DFT results

DFT (PBEsol) predicts that Ca2MnNiO6 (space group P4/mmm) has a density of states N(E) averaged over approximately EF ± 0.2 eV of 0.678 states/eV per atom, a spin polarization around the Fermi energy of 56.79 % and a largest local magnetic moment (spin contribution) of 2.195 μB.
DFT (PBE) predicts that a freestanding sheet of Ga2Te2S has a density of states N(E) averaged over approximately EF ± 0.2 eV of 0.377 states/eV per atom.
r2SCAN meta-GGA gives a freestanding sheet of ReSSe a density of states N(E) averaged over approximately EF ± 0.2 eV of 1.008 states/eV per atom and an in-plane ⟨Y2D⟩ of 40.95 N/m.
r2SCAN meta-GGA predicts that beta′-AuZn has a density of states N(E) averaged over approximately EF ± 0.2 eV of 0.224 states/eV per atom and an average vF of 15.51 10⁵ m/s.
DFT (PBE) predicts that TiMoC (space group P3m1) has a density of states N(E) averaged over approximately EF ± 0.2 eV of 0.619 states/eV per atom and an average vF of 2.002 10⁵ m/s.
vdW-DF-cx gives CuSnO2 (space group P4mm) (remark: doubtful: it relaxed to a cell whose proportions differ from the given one's by over 8%) a density of states N(E) averaged over approximately EF ± 0.2 eV of 0.464 states/eV per atom and an average vF of 3.278 10⁵ m/s.
DFT-LDA predicts that Pd2Cu3 (space group P4/mmm) (+3.38% shear strain between [110] and [001]) (remark: doubtful) has a density of states N(E) averaged over approximately EF ± 0.2 eV of 0.403 states/eV per atom.
PBEsol+SOC predicts that PtCuAl (space group P3m1) (at 9 GPa) has a density of states N(E) averaged over approximately EF ± 0.2 eV of 0.439 states/eV per atom and an average vF of 6.722 10⁵ m/s.
PBE+D3(BJ) predicts that Al2B2N3As (space group R3m) has a density of states N(E) averaged over approximately EF ± 0.2 eV of 0.098 states/eV per atom.
r2SCAN+D3(BJ) gives BeSnCTe (space group I212121) (remark: doubtful) a density of states N(E) averaged over approximately EF ± 0.2 eV of 0.103 states/eV per atom.
DFT (PBEsol) predicts that LiPt6Pd (space group P4/mmm) has a density of states N(E) averaged over approximately EF ± 0.2 eV of 1.020 states/eV per atom.
rev-vdW-DF2 gives SbNbS4 (space group P-6m2) a density of states N(E) averaged over approximately EF ± 0.2 eV of 0.670 states/eV per atom.
DFT (PBEsol) predicts that rock-salt yttrium arsenide (space group Fm-3m) (at 3 GPa) has a density of states N(E) averaged over approximately EF ± 0.2 eV of 0.118 states/eV per atom.
DFT (PBEsol) predicts that ordered W0.5Mo0.5Se3 (space group P4/mmm) (at 4 GPa) (remark: doubtful) has a density of states N(E) averaged over approximately EF ± 0.2 eV of 0.648 states/eV per atom.
DFT (PBE) gives lutetium (space group P63/mmc) a density of states N(E) averaged over approximately EF ± 0.2 eV of 1.753 states/eV per atom.
DFT (PBEsol) predicts that NiCu5Al2 (space group R-3m) (-2% biaxial strain in the (11-20) plane) has a density of states N(E) averaged over approximately EF ± 0.2 eV of 0.306 states/eV per atom and a mean in-plane stress (negative in compression) of -6.952 GPa.
DFT (PBE) predicts that a sheet of LuLaTe6 has a density of states N(E) averaged over approximately EF ± 0.2 eV of 0.290 states/eV per atom.
AM05 gives Hf2Rh (space group I4/mcm) a density of states N(E) averaged over approximately EF ± 0.2 eV of 1.195 states/eV per atom.
DFT (PBEsol) gives omega-niobium (remark: doubtful: the average over energy may be far from the value at the Fermi level itself, and can even change the other way) a density of states N(E) averaged over approximately EF ± 0.2 eV of 0.942 states/eV per atom.
r2SCAN meta-GGA gives Ta2V3CN4 (space group P3m1) a density of states N(E) averaged over approximately EF ± 0.2 eV of 0.350 states/eV per atom.
MS2 gives HfNbCN (space group P4/mmm) (on the lattice of TiNbCN) a density of states N(E) averaged over approximately EF ± 0.2 eV of 0.307 states/eV per atom and an average vF of 8.935 10⁵ m/s.
optB88-vdW predicts that Ni3In2Bi2 (space group C2/m) (+4.5% biaxial strain in the (100) plane) has a density of states N(E) averaged over approximately EF ± 0.2 eV of 0.654 states/eV per atom.
DFT-LDA gives NbWSe3Te (space group P3m1) (+0.75% biaxial strain in the (0001) plane) a density of states N(E) averaged over approximately EF ± 0.2 eV of 0.623 states/eV per atom.
DFT (PBE) predicts that YHg (space group Pm-3m) (on the lattice of CaHg) has a density of states N(E) averaged over approximately EF ± 0.2 eV of 1.054 states/eV per atom, an average vF of 3.618 10⁵ m/s, a Voigt–Reuss–Hill shear modulus of 23.78 GPa, an E_Hill of 61.46 GPa, an elastic stiffness constant C11 of 73.51 GPa and an elastic stiffness constant C12 of 37.29 GPa.